Calculated properties

Formula  Space group  System  Method  Calculated electronic band gap [eV]
Ca1 Mg1 S3 Sr1  C2/c  constrained to the SrCaMgSe3 lattice  hybrid DFT (HSE06)  3.45